According to hybrid DFT (HSE06), a Na atom occupying a Ga lattice site (Na_{Ga}) in zinc-blende GaAs (space group F-43m) (charge -1, spin 1/2, about C3v symmetry, nucleus: As with 3 Ga at 2.44 Å and 1 Na at 2.68 Å, with the most spin) (remark: rough, as it's sensitive to the k-mesh) has a quadrupole coupling eQVzz/h of ⁷⁵As of 81.0 MHz and a field-gradient asymmetry η of 0.00.